First-principles data

DFT-r2SCAN predicts that In₃RhY₄ (P4/mmm, no. 123) has a net magnetic moment of 0.00 μB/atom.
DFT-r2SCAN predicts that F₆LiRbRh (P312, no. 149) has a net magnetic moment of 0.11 μB/atom.
DFT-r2SCAN gives Si₂Y₂Zr (P4/mbm, no. 127) a net magnetic moment of 0.00 μB/atom.
r²SCAN+U+rVV10 gives Cl₆Cs₃V (P2₁/c, no. 14) a net magnetic moment of 0.20 μB/atom.
r²SCAN+U+rVV10 predicts that Br₈CrCsGe₂ (P-3, no. 147) has a net magnetic moment of 0.25 μB/atom.
DFT-r2SCAN predicts that AgF₅KRb₂ (C2/m, no. 12) has a net magnetic moment of 0.00 μB/atom.
r²SCAN+U predicts that Co2F5 (P-1) has a net magnetic moment of 0.14 μB/atom.
r²SCAN+U predicts that Ce₂Cl₂I₃ (C2/m, no. 12) has a net magnetic moment of 0.00 μB/atom.